{"formula": "GeS₃", "sg": "#11", "case": "wavelength: 450", "xc": "HSE06 with independent particles", "α_HSE06(450 nm) [per μm]": 27.18, "HSE06 high-frequency dielectric constant in the independent-particle approximation": 9.79}